First-principles data

Within r²SCAN on r²SCAN+rVV10 geometries, a surface Co atom (bonded to 9 Co, and to Mo of the adsorbate; 0.1 Å below the adsorbate-free surface's top heavy atom) beside reacted MoOCl4 (split into Cl2MoO (on Co) and 2 × Cl (on Co)) on pristine cobalt (0001) substrate (areal coverage of 1.19 per square nanometer) (remark: other products may be lower) is found to have a Bader charge of Co (ground state) of -0.27 e, a Bader charge of Co (with the core hole, counting its charge) of -0.31 e, a local spin moment of Co (ground state) of 1.35 μB and a local spin moment of Co (with the core hole) of 0.26 μB.